Simulation summary

Task: estimate the r2SCAN meta-GGA result for Hf2VS5Te [P3m1] (remark: doubtful: it includes the strain energy of another functional's geometry).
Answer: formation energy -1.3 eV/atom

Q: What does r2SCAN meta-GGA give for Pd2MnGa [Fm-3m]?
A: The formation energy is -0.6 eV/atom.
In the lab, Pd2MnGa (Fm-3m) shows a formation enthalpy of -218 kJ/mol (L21).

Q: What does LAK give for Zr3Hf3GeSi2 [P-62m] (remark: doubtful: it includes the strain energy of another functional's geometry)?
A: The formation energy is -0.7 eV/atom.

Task: estimate the HSE06 hybrid DFT result for BaZrP2 [R-3m] (remark: doubtful: it includes the strain energy of another functional's geometry).
Answer: formation energy -1.3 eV/atom

Task: estimate the DFT-LDA result for AuAlO2 [I-42d].
Answer: formation energy -1.9 eV/atom

Q: What does HSE06 hybrid DFT give for Y3As2 [R-3m]?
A: The formation energy is -1.4 eV/atom.

Task: estimate the RPA@r2SCAN result for HfSb [Fm-3m].
Answer: formation energy -0.4 eV/atom

Q: What does GAM give for CaLa2ZrO6 [R3]?
A: The formation energy is -3.0 eV/atom.

Q: What does r2SCAN+D3(BJ) give for C8H18As2O4 [C2/m]?
A: The formation energy is -0.4 eV/atom.

Q: What does SevenNet-0 (machine-learned potential) give for SrAuIn3 [I4mm]?
A: The formation energy is -0.4 eV/atom.

Task: estimate the r2SCAN meta-GGA result for IrPt [I41/amd].
Answer: formation energy 0.1 eV/atom

Q: What does r2SCAN meta-GGA give for Ca3Sc2O6 [I4/mmm]?
A: The formation energy is -3.4 eV/atom.

Task: estimate the r2SCAN meta-GGA result for Nb4MoGa [P4/mcc].
Answer: formation energy 0.1 eV/atom

Q: What does PET-MAD-S 1.6 (machine-learned potential) give for Au6Ga [R-3]?
A: The formation energy is 0.0 eV/atom.

Task: estimate the DFT (PBEsol) result for ZrTa2SiC4 [R3m].
Answer: formation energy -0.4 eV/atom

Task: estimate the DFT (PBEsol) result for CeAu2Ga2 [I4/mmm].
Answer: formation energy -0.6 eV/atom